Task: estimate the r2SCAN+rVV10 result for an Ag adatom on Pt(100).
Answer: energy change on exchange with a surface atom 0.432 eV

Task: estimate the r2SCAN ΔSCF on r2SCAN+rVV10 geometries result for a C atom (bonded to 3 H and Si; one of 2 alike) of intact adsorbed SiMe2(NMe2)2 on HfO2(001) (monoclinic, fluorinated, bridging F: 7.6 nm⁻²) (0.95 nm⁻² coverage) (remark: not checked against measurements; one of several forms of this termination; the surface is metastable, as it has a lower form).
Answer: core-level C 1s binding-energy shift (relative to C bonded to 3 H and Si in gaseous SiMe2(NMe2)2) 0.35 eV, initial-state part of the C 1s shift (relative to C bonded to 3 H and Si in gaseous SiMe2(NMe2)2) 1.18 eV and final-state (screening) part of the C 1s shift (relative to C bonded to 3 H and Si in gaseous SiMe2(NMe2)2) -0.83 eV

Task: estimate the harmonic transition-state theory on optB88-vdW//rev-vdW-DF2 result for the reaction MoCp(CO)2(NO)* → Mo(CO)2(NO)* + (Cp)* on Mo(321) precovered with 10.8 H per nm² (1.67 nm² cell) (remark: the same calculation in rev-vdW-DF2 missed its lab check on clean surfaces' barriers; the barrier may be far too high, as the path may not begin at the reactant's lowest pose; only an estimate, as no saddle converged; may be too fast, as any rise to the separated fragments isn't counted).
Answer: log10 of the reaction probability per collision from the gas (300 °C, if the layer doesn't block it) 0.0

Task: estimate the HSE06-D3(BJ)//r2SCAN+rVV10 result for the ligand transfer F* + Ga(CH3)3 → CH3* + GaF(CH3)2, which hands CH3 to a top Al atom (originally bonded to 4 F and 2 O) on a-AlOF (cell area 1.39 nm²) (remark: not checked against measurements; one site of one small amorphous model; the ligand ends on another atom; the starting site has a lower form).
Answer: reaction energy (from the most strongly bound state found to the separated products) 2.36 eV

Task: estimate the r2SCAN result for an O atom (bonded to 1 In and 3 Zn; 2.68 Å from the defect) at interstitial H (charge +1; as a hydroxyl; nearest metals In at 2.6 Å, In at 2.6 Å, Zn at 2.7 Å, Zn at 2.7 Å and In at 3.0 Å) in amorphous mixed oxide of indium, gallium and zinc in the atomic proportions 5:1:6 (remark: not checked against measurements; a learned potential made the glass; without the cell's charged background, about 0.2 eV higher per unit of positive charge; with the core hole its sign may differ).
Answer: initial-state O 1s binding-energy shift (relative to its element's mean in the defect-free film) -0.07 eV and initial-state O 1s binding-energy shift (relative to the same atom without the defect) -0.20 eV

Q: What does r2SCAN on HSE06 geometries give for the Al(In)-Mo(In) associate in bixbyite In2O3 (Ia-3, cubic) (charge +2, spin 1/2, on the In site with 6 O at a mean 2.18 Å and the In site with 6 O at a mean 2.19 Å, about C1 symmetry, nucleus: Al with 5 O at 1.83 to 1.97 Å, part of the defect, 3.53 Å from the atom with the most spin) (remark: rough, as it's sensitive to the k-mesh; the isotropic part lacks core polarization)?
A: The isotropic ²⁷Al hyperfine coupling a is 4.06 MHz and the axial ²⁷Al hyperfine coupling b (A∥ = a + 2b) is 0.55 MHz.

Task: estimate the optB88-vdW//rev-vdW-DF2 result for the reaction Ti(N(CH3)2)3Cp(NH)* → Ti(N(CH3)2)3(Cp)* + NH* on N/Ti-terminated TiN(100) (remark: the same calculation in rev-vdW-DF2 missed its lab check; a much lower path may exist).
Answer: activation barrier from the adsorbed reactant 1.91 eV

Q: What does PBEsol (partly with r2SCAN force constants) + T-matrix and Boltzmann transport give for an Y(Ga) center in zinc-blende GaSb (F-43m, cubic) (neutral, off-site Y, vacancy–interstitial-like, defect concentration 1×10²⁰ cm⁻³) (remark: the same calculation in r2SCAN missed its lab check; from a small supercell, whose images affect the defect strongly; the host's gap nearly or wholly closes in this functional)?
A: The mean phonon-defect scattering rate from the mass change alone (0.5 THz) is 0.0018 ns⁻¹, the mean phonon-defect scattering rate from the mass change alone (1 THz) is 0.057 ns⁻¹, the mean phonon-defect scattering rate from the mass change alone (1.5 THz) is 1.3 ns⁻¹, the mean phonon-defect scattering rate from the mass change alone (2 THz) is 1.2 ns⁻¹ and the mean phonon-defect scattering rate from the mass change alone (3 THz) is 0.20 ns⁻¹.

Task: estimate the LAK on r2SCAN geometries result for an O atom (bonded to 1 In and 2 Zn; to 1 In and 3 Zn without the defect; 1.87 Å from the defect) at an O vacancy (charge +2; the missing O was bonded to 1 In and 3 Zn; nearest metals Zn at 1.8 Å, Zn at 2.0 Å, Zn at 2.2 Å, In at 2.4 Å and Ga at 3.5 Å) in amorphous mixed oxide of indium, gallium and zinc in the atomic proportions 1:1:4 (remark: such values missed their lab check; a learned potential made the glass).
Answer: quadrupole coupling C_Q of ¹⁷O 5.29 MHz

Q: What does RPBE ΔSCF on r2SCAN+rVV10 geometries give for a surface Ta atom (bonded to 5 N, and to I of the adsorbate; 0.6 Å below the adsorbate-free surface's top heavy atom; one of 4 alike) beside reacted SiI4 (split into I2Si (on Ta) and 2 × I (on Ta)) on bare cubic TaN(100), distorted (coverage 0.65 per nm²) (remark: its lab check passed, but had no case like this; the thin slab distorts; the surface is metastable, as it has a lower form; the slab is probably too thin, so it may be 0.4 eV off; its calibration, in a metal, may not carry over; other products may be lower)?
A: The core-level Ta 4f7/2 binding energy (from the Fermi level, calibrated to one measured line) is 23.81 eV.

Q: What does DD-r2SCAN give for Cl on O's site in Cu2O (Pn-3m) (net spin 0 μB at charge +1 and 1 μB at charge 0) (remark: it has rearranged away from the named sites; one charge is never the lowest (negative U))?
A: The mass-weighted displacement ΔQ between the charge states (+1/0) is 17.31 amu^½ Å and the largest displacement of an atom between the charge states (+1/0) is 1.16 Å.

Q: What does r2SCAN ΔSCF on r2SCAN+rVV10 geometries give for a Cl atom (in Cl4W; bonded to W, and to Ti of the surface; one of 4 alike) of reacted WCl5 (split into Cl4W (on Si and Ti) and Cl (on Ti)) on bare C54-phase TiSi2(001) (0.64 nm⁻² coverage) (remark: not checked against measurements; the thin slab distorts; the surface is metastable, as it has a lower form; other products may be lower)?
A: The core-level Cl 2p3/2 binding-energy shift (relative to Cl bonded to H in gaseous HCl, after adding the adsorbate-free surface's work function) is -4.73 eV, the initial-state part of the Cl 2p3/2 shift (relative to Cl bonded to H in gaseous HCl, after adding the adsorbate-free surface's work function) is -0.67 eV and the final-state (screening) part of the Cl 2p3/2 shift (relative to Cl bonded to H in gaseous HCl, after adding the adsorbate-free surface's work function) is -4.06 eV.

Q: What does r2SCAN+rVV10 give for the etch step *ZrF4 + HCl(g) → *ZrF4-Cl + H (on 1 O), where Cl is shared with Zr (HCl splitting its H-Cl bond) on m-ZrO2(-111) with a fluorinated surface holding 18.0 F atoms per nm² (initial-state d(Zr–O) = 1.97, 1.99, 2.24 Å, d(Zr–F) = 2.02, 2.07, 2.16, 2.36 Å, 1.33 nm² surface cell) (remark: the saddle may be that of another motion; the surface is metastable, as it has a lower form)?
A: The change in the cell's outward dipole (at the transition state, from the surface before the step) is -0.07 e Å.

Task: estimate the DD-PBE0 on HSE06 geometries result for an Au substitutional complexed with vanadium in an interstitial position in diamond cubic Si (Fd-3m, cubic) (charge 0, spin 1, about C3v symmetry, nucleus: Si with 4 Si at 2.36 to 2.42 Å and 1 V at 2.74 Å, 2.74 Å from the atom with the most spin, mean of 3 alike) (remark: the isotropic part lacks core polarization).
Answer: isotropic ²⁹Si hyperfine coupling a 3.58 MHz and axial ²⁹Si hyperfine coupling b (A∥ = a + 2b) -4.53 MHz

Task: estimate the HSE06 result for near-interfacial V_O in an amorphous Y2O3/SiO2 bilayer, both layers amorphous (distance to interface 1 = 3.7 Å, in a-Y2O3, Y coordination number 3) (remark: one site in one model; this method missed its lab check).
Answer: isotropic Y-89 hyperfine coupling of the atom with the most spin (charge state +1) -70.5 MHz

Q: What does r2SCAN-D4//ωB97X-D3(BJ) give for the gas-phase oxidative addition NbHCp2 + SiH4 → NbH2(SiH3)Cp2 (remark: the same calculation in ωB97M-V missed its lab check on transition metals' reaction enthalpies)?
A: The reaction enthalpy at 298 K is -121.8 kJ/mol.